Computed values

PBEsol run on GeSiO4 (P-421m), (001) in-plane biaxial strain of +2%, no out-of-plane cell relaxation finished: ⟨dNN⟩ = 1.801 angstrom, shortest bond length from O to its first coordination sphere = 1.785 angstrom, longest O bond length in the first coordination shell = 1.940 angstrom
PBE run on PbGe (F-43m), at the lattice parameters of SnGe finished: ⟨dNN⟩ = 2.687 angstrom, ⟨dNN⟩ (Pb site, 4-fold coordination) = 2.687 angstrom